Calculated properties

| crystal | system | theory | remark | shortest bond from adsorbate O to surface In [Å] | largest change in O-O bond length on adsorption [Å] |
|---|---|---|---|---|---|
| O3 on fluorinated bixbyite In2O3(111) (10.1 F/nm²) | intact molecule, surface coverage 0.56 nm^-2 | r²SCAN+rVV10 | one of several forms of this termination | 2.39 | 0.043 |